MoCuAl<sub>4</sub> (P4/mmm), (101) surface plane, 13.5 Å thick by HISS (remark: doubtful: the cells may differ in a second way, such as a distortion that only some of them made, so their differences needn't come from the stated change) → work function φ 4.15 eV
Hf<sub>3</sub>SSe<sub>2</sub>Te<sub>3</sub>, neutral Se-on-S antisite defect in a sheet, 36-atom supercell by HSE06 → work function φ 4.72 eV
RhCoAl2 (Fm-3m), (110) surface, 16.4 Å film by MS-B86bl → work function φ 4.85 eV
FeCo<sub>4</sub>Ni<sub>7</sub> (P-1), (001) surface plane, 18.0 Å thick by HSE03 → work function φ 4.41 eV
NiFe, (110) film, ≈9-Å-thick layer, film plane {100} in the underlying cubic frame, outermost Fe exchanged for Ru by vdW-DF-cx → work function φ 4.83 eV
Sn6SSe5 (C2/m), (010) surface, 6.3 Å film by LDA → work function φ 4.53 eV
Ba2As, (100) film, about 10 Å thick, with Sr for the outermost Ba by optB88-vdW → work function φ 2.33 eV
Mg2Y3Sc (P4/mmm), (101) surface, 3.5 Å film by LDA → work function φ 3.33 eV
NbWS2Te2, Se substituting for S (next to 2 Nb and 1 W) in a sheet, 1 in 12 by PBEsol (remark: doubtful: the cells may differ in a second way, such as a distortion that only some of them made, so their differences needn't come from the stated change) → work function φ 4.94 eV
Ag3CuAl2 (P4mm), (110) surface, 4.3 Å film by LDA → work function φ 4.59 eV
LaNiAs2 (P4/nmm), (100) surface, 4.0 Å film by mBEEF → work function φ 4.42 eV
SrPd<sub>2</sub>Sb (Pnma), (010) surface plane, 10.6 Å thick by HSE06 → work function φ 3.64 eV
Ti<sub>2</sub>GaN, (11-20) film, thickness: approx. 9 Å, indexing: ordered cell, substitution: Hf for outermost Ti by LDA (remark: doubtful) → work function φ 3.02 eV
Sc<sub>3</sub>RhAl<sub>3</sub>Si<sub>2</sub> (P-62m), (10-10) surface plane, 22.8 Å thick by r²SCAN+rVV10 → work function φ 3.52 eV
WGe2 (I4/mmm), (101) surface, 6.1 Å film by TASK → work function φ 4.76 eV
Cu3Al5 (C2/m), (100) surface, 4.6 Å film by r²SCAN → work function φ 4.33 eV
Hf<sub>2</sub>PSe<sub>2</sub> (R-3m), sheet, layer number N = 1 by r²SCAN (remark: doubtful) → work function φ 5.19 eV
Sc4Pd2CuIn (R-3m), (10-10) surface, 6.8 Å film by r²SCAN → work function φ 3.48 eV
V3Ru4Zn (R-3m), (11-20) surface, 10.5 Å film by r²SCAN+SOC → work function φ 4.85 eV
FeIr4Zn, (110) film, about 8 Å thick by BEEF-vdW (remark: not the ground state) → work function φ 5.34 eV
Rh<sub>3</sub>BSn (P4/mbm), (101) surface plane, 10.2 Å thick by BEEF-vdW → work function φ 4.60 eV
Sc<sub>3</sub>BiTe<sub>2</sub> (Immm), (001) surface plane, 12.4 Å thick by optB86b-vdW → work function φ 3.47 eV
LiLaAg<sub>2</sub>P<sub>2</sub> (P-3m1), (10-10) surface plane, 7.4 Å thick by PBEsol (remark: doubtful) → work function φ 4.49 eV
AuAg<sub>4</sub>In (C2/m), (100) surface plane, 17.3 Å thick by HSE06 (remark: doubtful: the k-mesh, or the interpolation on it, may be too coarse) → work function φ 4.05 eV